{"formula": "CuCoW2O8", "sg": "C2/c", "xc": "PBE+U", "largest spin moment on one atom [μB]": 2.740}